Simulation summary

At the CHGNet 0.3.0 (machine-learned potential) level, SnPdAg2 [Pm, #6] (-1.5% (100) biaxial strain) (remark: doubtful: it relaxed to a cell whose proportions differ from the given one's by over 8%) shows a volume per atom of 18.7 Å3/atom.
At the PBE+D3(BJ) level, ordered In0.75Ga0.25Se0.5S0.5 [R3m, #160] (-1% (0001) biaxial strain) shows a volume per atom of 26.1 Å3/atom.
At the rigid-ion Morse (force field) level, GeSi2O6 [C2, #5] shows a volume per atom of 13.7 Å3/atom.
At the DFT-LDA level, ordered In0.25Ga0.75Te [P3m1, #156] shows a volume per atom of 30.4 Å3/atom.
At the SevenNet-l3i5 (machine-learned potential) level, ordered Sn0.5Si0.5O2 [P2, #3] shows a volume per atom of 15.9 Å3/atom.
According to GGA-PBE, In3Ni2Pd [R3m, #160] (at 4 GPa) has a volume per atom of 18.3 Å3/atom.
According to GGA-PBEsol, ordered PbHf0.5Zr0.5O3 [Pmm2, #25] has a volume per atom of 14.3 Å3/atom.
According to SevenNet-l3i5 (machine-learned potential), Cr2HfZrN4 [Cmmm] (-3% biaxial strain in the (001) plane) has a volume per atom of 10.5 Å3/atom.
According to GGA-PBEsol, AlGa5N6 [R3, #146] ([0001] axis strained uniaxially by +1%) has a volume per atom of 11.3 Å3/atom.
According to revTPSS, ordered CdS0.5Se0.5 [P3m1, #156] has a volume per atom of 27.4 Å3/atom.
According to r2SCAN meta-GGA, Cd4P6ICl [C2] has a volume per atom of 23.5 Å3/atom.
At the GGA-PBEsol level, In7Au4Sb [Amm2, #38] ([010] axis strained uniaxially by -3%) shows a volume per atom of 23.4 Å3/atom.